With HSE, we obtain for B_Ga in GaN (net magnetization 1 μB (q = +1), 0 μB (q = 0)) (remark: such energies were too low in their lab check) a vertical emission energy for radiative electron capture at charge state +1 of 1.78 eV and a vertical photoionization energy for hole emission from charge state +1 of 1.43 eV. With r²SCAN, we obtain for a Ga atom (bonded to 4 O; 3.25 Å from the defect) at an O vacancy holding two H (charge +2; as one H on metal and a hydroxyl; the missing O was bonded to 2 In, 1 Ga and 1 Zn; nearest metals Zn at 2.0 Å, Ga at 2.1 Å, In at 2.6 Å, In at 2.7 Å and Ga at 3.3 Å) in a-InGaZnO4 at a low density of 4.75 g/cm³ (remark: such values missed their lab check; a learned potential made the glass) a ⁷¹Ga QCC (C_Q) of -17.7 MHz and an electric field gradient asymmetry parameter of 0.38. With r2SCAN+rVV10, we obtain for the etch step (*Si)CF3 + HF(g) → *SiF + CHF3(g) (HF breaking the last C-Si back bond; once the site has reacted with 2 F2; C in place of the reacting Si atom) on Si(100)-(2×1), with one F on each dimer atom (1.18 nm² cell) (remark: not checked against measurements) an energy change on adsorption of the intact reactant (negative if bound) of -0.39 eV. Calculations on the reaction O-H* + HfCp2Cl2 → O-Hf(C5H5)2Cl* + HCl (HfCp2Cl2 = dichlorobis(cyclopentadienyl)hafnium) at a full inhibitor layer of aniline (bound by aniline + OH* → C6H6N* + H2O; 4.2 per nm²) on a-HfO2 with an OH site density of 6.7 sites/nm² (in-plane cell area 1.19 nm², pressure of the gas 10 Pa) with transition-state theory on ωB97M-V//r2SCAN+rVV10 (remark: not checked against measurements; from a constrained structure, not a true saddle; one patch of a glass that a learned potential made; the final products' energy is unknown; with estimated vibrations) yield a base-10 logarithm of the per-site net rate in s⁻¹ at 150 °C, assuming no competing reactions of -40.9, a base-10 logarithm of the per-site net rate in s⁻¹ at 250 °C, assuming no competing reactions of -33.2 and a base-10 logarithm of the per-site net rate in s⁻¹ at 350 °C, assuming no competing reactions of -27.9. With HSE, we obtain for Cu_Ti in anatase TiO2 [I41/amd] (lowest-energy configuration for each charge state) (remark: the supercell may bias an open shell's anisotropy; not checked against measurements) a lowest eigenvalue of the elastic dipole tensor in charge state -2, with the Fermi level at the VBM (positive for lattice expansion) of 2.7 eV, an intermediate principal component of the defect elastic dipole in charge state -2, Fermi energy at the valence-band maximum, positive for a defect that expands the host of 6.8 eV and a highest elastic dipole principal value for the defect with charge -2, Fermi level at the top of the valence band (expansion positive) of 6.8 eV. With r2SCAN+rVV10, we obtain for a surface Ni atom (bonded to H, 6 Al and 4 Ni, and to B of the adsorbate; 0.1 Å below the adsorbate-free surface's top heavy atom) beside reacted B2H6 (split into B2H5 (on Al and Ni) and H (on Ni)) on clean (110) surface of NiAl (surface concentration Γ = 1.08 nm⁻²) (remark: other products may be lower) a d_Ni-H of 1.62 Å, a Ni-Al bond length (min) of 2.43 Å, a longest Ni-Al bond distance of 2.59 Å, a shortest Ni–Ni bond length of 2.80 Å, a Ni-Ni bond length (max) of 2.89 Å and a nickel–boron bond distance to the adsorbate of 2.18 Å. Calculations on the band of the Si-O stretch of O bonded to Hf and Si (mixed with the Hf-O stretch of O bonded to Hf and Si; one mode per cell) at the reacting site after the step Hf-O-H* + HfCl4 → Hf-O-HfCl3* + HCl (earlier: HfCl4 binds at O-H and loses Cl as HCl, then H2O replaces the grafted group's Cl with OH, releasing HCl (three times)) on low-cristobalite SiO2(101) (single-silanol coverage: 4.9 nm⁻²) (computational cell 1.6 nm² in area) with GGA-PBEsol (remark: not checked against measurements; the product may have lower forms; rough, from few k-points) yield an integrated IR absorption intensity per cell, summed over both in-plane polarisations of 240 km/mol. Calculations on the exit-channel complex of the gas-phase AlF3 + AlI3 → AlF2I + AlFI2 ligand exchange (singlet state) with r2SCAN-D4//ωB97X-D3(BJ) (remark: not checked against measurements) yield a ΔH(298 K) relative to separated reactants of -184.5 kJ/mol. Calculations on a nearest-neighbor Si_Hf–O_i pair in ordered Hf0.5Zr0.5O2 [Pc] (alloy with ordered site occupancies, energetically preferred defect structure taken separately for each charge) with HSE (remark: not checked against measurements) yield a ΔE_f (q = 0) at a hydrostatic volume change ΔV/V_0 = -1.5% of 79 meV, a ΔE_f (q = 0) at a hydrostatic volume change ΔV/V_0 = +1.5% of -93 meV, an E_form(ε_biax = -2%) − E_form(ε_biax = 0), (001) plane, q = 0 of 350 meV, an E_form(ε_biax = +2%) − E_form(ε_biax = 0), (001) plane, q = 0 of -451 meV, a ΔE_f (q = 0) at -1% strain under uniaxial stress along [100] of 40 meV and a ΔE_f (q = 0) at +1% strain under uniaxial stress along [100] of -60 meV. Calculations on gaseous Cl2O (name: dichlorine monoxide) with ωB97M-V//ωB97X-D3(BJ) (remark: not checked against measurements; spin-contaminated) yield a vertical photodetachment energy of the anion (markedly stretched structure) of 3.80 eV. Calculations on outward diffusion of H at the Ni-terminated δ-Ni2Si(100) surface (axes b < a < c, 1.9 H atoms/nm², from its most stable site up to 2.15 Å deep to that on the surface) with BEEF-vdW on rescaled rev-vdW-DF2 geometries (remark: not checked against measurements) yield an effective barrier for the overall process, ZPE not included of 0.14 eV. Calculations on the reaction Al(CH3CH(CH2)CH3)3* → Al(CH3CH(CH2)CH3)2* + CH3CH(CH2)CH3* on Al-terminated γ-TiAl(110) with harmonic transition-state theory on RPBE//rev-vdW-DF2 yield a common logarithm of the rate constant of the back reaction in s⁻¹ per site, at 300 °C and unit coverages of 5.9 and a common logarithm of the reaction probability per molecule striking the surface from the gas at 300 °C of -12.2. Calculations on Mn impurity at the Σ5 (210)[001] symmetric tilt grain boundary in face-centered cubic Cu (most favorable segregation site, 1 solute per 0.86 nm²) with r²SCAN yield a minimum Mn-Cu distance from the solute of 2.64 Å, a net Bader charge of the Mn solute of 0.76 e, a μ_Hirshfeld(Mn solute) of 4.12 μB and a Voronoi cell volume of the Mn solute of 13.9 Å3. Calculations on oxygen vacancy (V_O) close to the interface between amorphous ZrO2 and amorphous Al2O3 (at a depth of 5.6 Å in amorphous ZrO2 from interface 2, 3-fold coordinated by Zr) with r²SCAN (remark: one site in one model; a nearby site is lower; a lower state of another sort isn't counted; the defect moves or rebonds away from this site; includes a wider rearrangement of the stack; not converged with the cell's size; a lower structure may be missing; the same calculation in HSE06 missed its lab check) yield a (+2/+1) charge transition level above the a-ZrO2 VBM of 2.27 eV. Calculations on solute Ni atoms in TiC [Fm-3m] (chemical potentials bounded by the elemental phases or spontaneous vacancy formation, competing compounds not considered) with optB86b-vdW on r2SCAN geometries (remark: the same calculation in r2SCAN missed its lab check) yield a Ti-rich equilibrium activation enthalpy of diffusion via V_C, with its most stable site as the zero of energy of 2.18 eV and an equilibrium E_a for C-vacancy-assisted diffusion from the ground-state site, C-rich of 3.63 eV. With transition-state theory on rev-vdW-DF2//r2SCAN+rVV10 (no better than guessing on published processes), we obtain for the initial uptake of tetrakis(ethylmethylamido)hafnium with no inhibitor on pristine Cu(111) compared to a-Al2O3 with a surface OH density of 7.2 per nm² (at 10 Pa precursor) (remark: this method missed its lab check on sticking probabilities; first steps on ideal surfaces, not a film's selectivity; one patch of a glass that a learned potential made; the slab has a lower form; this approach missed its lab check on selectivity; uptake on Al2O3 may be too high; uptake on Cu(111) may be too high) a log10 of the uptake rate ratio of Cu(111) to Al2O3 at 150 °C of 0.0, a log10 of the uptake rate ratio of Cu(111) to Al2O3 at 250 °C of -0.4 and a log10 of the uptake rate ratio of Cu(111) to Al2O3 at 350 °C of -1.5.